1. amorphous-phase W48Si12N40, liquid-quenched, without atomic vibrations: r²SCAN + Kubo-Greenwood on PBEsol geometries (remark: this method missed its lab check on glasses; a learned potential made the glass) resistivity at 0 K 262 μΩ·cm
2. HfO2 in Pca21, interstitial H, net spin 1 μB at charge 0 and 0 μB at charge -1, in a metastable form at charge 0: HSE06 (remark: one charge is never the lowest (negative U)) (-/0) defect level above the top of the valence band 2.58 eV, (-/0) defect level below the bottom of the conduction band 3.50 eV
3. supported Ag cluster of 5 atoms on α-SiO2(101) (cristobalite) with 4.9 single SiOH/nm², lowest-energy isomer identified, without surface reaction: rev-vdW-DF2 (remark: the same calculation in r2SCAN+rVV10 missed its lab check) energy per atom to break the cluster up completely into isolated adatoms on the surface 1.23 eV, E_f/atom, referenced to the bulk metal 1.31 eV, cohesive energy per atom of the adsorbed cluster, including its bonding to the surface, vs. free atoms (positive = bound) 1.46 eV, reaction energy for dissociation into adsorbed fragments of 3 and 2 atoms 1.25 eV
4. hafnium(III) nitride in Fm-3m, No. 225, slip by 1/2[110] on the (001) plane: LDA on r²SCAN geometries (remark: not checked against measurements) unstable stacking fault energy γ_usf with relaxation only normal to the slip plane 2755 mJ/m²
5. *MoOBr3 → *MoOBr2 + *Br on Mo(110) predosed with carbon to 8.9 atoms nm⁻², supercell area of 1.12 nm²: harmonic transition-state theory on RPBE//rev-vdW-DF2 (remark: the surface itself rearranges; the layer rearranges into a higher form than its reference, and a lower one may exist; an adsorbed state may be short-lived; the layer rearranges into a lower form than its reference; the layer has a lower arrangement that the search missed; may include a further rebuilding of the surface) log10 of the site-normalized backward rate constant in s⁻¹ at unit coverages, 300 °C -1.4
6. a-In–Ga–Zn–O with cation ratio In:Ga:Zn = 2:3:1, In atom (bonded to 6 O; 2.45 Å from the defect) at interstitial H (charge +1; as a hydroxyl; nearest metals Ga at 2.4 Å, In at 2.4 Å, Zn at 2.5 Å, Ga at 2.6 Å and Ga at 2.9 Å): r2SCAN (remark: not checked against measurements; a learned potential made the glass; without the cell's charged background, about 0.2 eV higher per unit of positive charge; with the core hole its sign may differ) initial-state indium 1s core-electron binding energy minus its mean value in the film without defects 0.25 eV, In 1s BE shift (initial state only, same atom, defective minus pristine) 0.51 eV
7. isolated Zn⁰–Rh⁰ atom pair, lowest electronic state found, relative to the separated-atom limit: scalar-relativistic LDA (remark: not checked against measurements) interaction energy at a separation of 0.7 Å 595.6 eV, interaction energy at a separation of 0.8 Å 352.2 eV, interaction energy at a separation of 0.9 Å 216.7 eV, interaction energy at a separation of 1 Å 135.1 eV, interaction energy at a separation of 1.1 Å 84.37 eV, interaction energy at a separation of 1.2 Å 52.60 eV
8. a-In–Ga–Zn–O with cation ratio In:Ga:Zn = 1:3:6, Ga atom (neighbours O at 1.85, 1.87, 1.99 and 2.30 Å; nearest metal Ga at 2.61 Å; 4.3 Å from the defect) at an O vacancy holding one H (charge 0; as H on metal; the missing O was bonded to 1 Ga and 3 Zn; nearest metals Zn at 1.5 Å, Ga at 2.1 Å, Zn at 2.6 Å, Zn at 3.1 Å and Ga at 3.2 Å): LAK on r²SCAN geometries (remark: not checked against measurements; a learned potential made the glass; the isotropic part lacks core polarization; this form is never the stable one in HSE06) isotropic average Tr(A)/3 of the ⁶⁹Ga hyperfine tensor 1246 MHz, gallium-69 principal hyperfine value of least magnitude 1190 MHz, principal ⁶⁹Ga HFCC (middle in magnitude) 1193 MHz, ⁶⁹Ga hyperfine tensor eigenvalue of greatest magnitude 1356 MHz